Formula; Symmetry; System; Method; Remark; Result
ordered Si0.5Sn0.25Ge0.25; P-4m2, No. 115; superlattice period 2 + 2; PBEsol; -; calculated band gap 0.23 eV
ordered Ta0.5Nb0.5S2; P-3m1, No. 164; superlattice period 2 + 2; r²SCAN+D3(BJ); -; density of states within about 0.4 eV of the Fermi level 0.488 states/eV per atom
LiNbO3-type ZnSnO3; R3c; -; PBEsol; -; electron effective mass 0.19 m_e
LaScAg2Cd2P4; P3m1, No. 156; superlattice period 1 + 1; r²SCAN; -; electron effective mass 0.51 m_e
NbAsP; P2/c; 2 + 2 superlattice; PBEsol; -; volume 16.7 Å³/atom
Zn2SiGeP4; Pm, No. 6; superlattice period 1 + 1; MACE-MPA-0 (machine-learned potential); -; volume 20.1 Å³/atom
TiNiPt2Al2; Amm2, No. 38; -; r²SCAN; -; volume 14.1 Å³/atom
Li2Nb2FeRuPb2; P-4m2; 1 + 1 superlattice; rSCAN; doubtful: it includes the strain energy of another functional's geometry; formation energy -0.01 eV/atom
W2RuAg; P4/mmm, No. 123; -; rVV10; -; density of states within about 0.4 eV of the Fermi level 0.661 states/eV per atom
MgSc2O; R-3m; -; r²SCAN; -; formation energy -1.60 eV/atom
Cs2MoI6; P-3m1, No. 164; -; HSE06; -; magnetic moment 0.22 μB/atom
Hf2Sn; I4/mmm, No. 139; -; SCAN; doubtful: it includes the strain energy of another functional's geometry; formation energy -0.37 eV/atom